Computed values

HfZrSnN in P-6m2 / r²SCAN-L / mean atomic volume 17.0 Å3/atom
Ti3S2Se4 in P3m1, biaxially strained by -0.5% in the (0001) plane / HSE06+D3(BJ) / computed band gap 0.00 eV